With PBE, we obtain for a two-dimensional structure of Ga3 Se1 Te2 (remark: doubtful) an ionisation energy of 5.24 eV.

With HSE06, we obtain for a two-dimensional structure of ordered Sn0.5Ge0.5Se (+2% uniaxial strain along the shortest lattice vector, other dimensions fixed) (remark: doubtful: the k-points may have missed a band edge, or a crossing of bands) an ionisation energy of 5.28 eV.